When Y on Zr's site next to interstitial H in monoclinic ZrO2 (P21/c) (charge -1, spin 1/2, about C1 symmetry, nucleus: Zr with 7 O at 2.14 to 2.26 Å and 1 H at 2.35 Å, with the most spin) is calculated with r2SCAN on HSE06 geometries (remark: hardly checked against measurements for such a metal; this charge is never the stable one; the orbital term is left out, and may be large; the isotropic part lacks core polarization; in a test radical the isotropic part was over 25% off the all-electron value), the b(⁹¹Zr) (axial hf coupling, A∥ = a + 2b) is -8.78 MHz.